## a-SiO2 with an OH site density of 4.1 sites/nm², MoF6 adsorbed on a full inhibitor layer of (dimethylamino)trimethylsilane (bound by SiMe3(NMe2) + H* → SiC3H9* + C2H7N; 2.8 per nm²), 1.45 nm² cell
r2SCAN+rVV10 results
remark: not checked against measurements; one patch of a glass that a learned potential made; the slab has a lower form
adsorption energy of the intact molecule, negative when bound: -0.36 eV